Calculated properties

crystal, symmetry, case, method, remark, result
CrNiF6, "R-3, no. 148", -1% (0001) biaxial strain, PBEsol, -, magnetic moment per atom 0.0 Bohr magnetons per atom
Ti4MoCo, "Cmmm, no. 65", -, PBEsol, -, bulk elastic modulus 152 GPa
AlB3N4, "Cm, no. 8", -, r²SCAN+rVV10, -, harmonic mean of the directional hole effective masses 1.520 m₀; Hill shear modulus 87.77 GPa; aggregate Young's modulus Y (VRH) 231.0 GPa; Poisson's ratio (Voigt–Reuss–Hill average) 0.316; longitudinal sound speed in the polycrystalline material 10.73 km s⁻¹
HfV2TiN2, Pm, -, WC, doubtful: the cell's symmetry or starting geometry may have kept it from a lower structure, density of states within about 0.2 eV of the Fermi energy 0.721 states/eV per atom